Tin replacing arsenic in MnBa$_{2}$As$_{2}$O$_{8}$ (P-1) (1 in 4) was studied in OFR2, where its total magnetization of the cell equals 9 μ_B and its largest local magnetic moment (spin contribution) equals 4.409 μ_B.

Within r2SCAN, a neutral vacant copper site in CdCuCsSe$_{2}$ (C2/m) (30-atom cell) is found to have a total magnetization of the cell of 1 μ_B and a largest local magnetic moment (spin contribution) of 0.100 μ_B.

Within PBEsol, hafnium replacing bismuth in BiLaO$_{4}$ (P2$_{1}$/c) (1 in 4) (remark: doubtful: the moment doesn't fit the electron count, so bands are partly filled on this k-mesh) is found to have a total magnetization of the cell of 0.817 μ_B and a largest local magnetic moment (spin contribution) of 0.100 μ_B.

Gallium replacing germanium in BaB$_{2}$GeO$_{6}$ (R-3) (1 in 7) was studied in r2SCAN, where its total magnetization of the cell equals 1 μ_B and its largest local magnetic moment (spin contribution) equals 0.065 μ_B.

A neutral arsenic-on-gallium antisite defect (site 1 of 3) in Ga$_{3}$In$_{3}$As$_{2}$Sb$_{4}$ (P3m1) (36-atom cell) was studied in r2SCAN (remark: doubtful), where its total magnetization of the cell equals 0.222 μ_B and its largest local magnetic moment (spin contribution) equals 0.029 μ_B.

Bi substituting for Te (site 3 of 3) in BaAg2SiSTe3 (P1) (16.7% Bi) was studied in r2SCAN, where its total magnetization of the cell equals 0.926 μ_B and its largest local magnetic moment (spin contribution) equals 0.227 μ_B.

Zirconium replacing gallium (site 1 of 2) in γ-GaSe (R3m) (1 in 14) was studied in MGGAC, where its total magnetization of the cell equals 0.996 μ_B and its largest local magnetic moment (spin contribution) equals 0.543 μ_B.

Calcium replacing titanium in TiO$_{2}$-II (Pbcn) (1 in 8) was studied in PBEsol, where its total magnetization of the cell equals 2 μ_B and its largest local magnetic moment (spin contribution) equals 0.346 μ_B.